Cs2HfF4Br2 [C2/m]; WC (remark: doubtful); conduction-band effective mass 3.06 m_e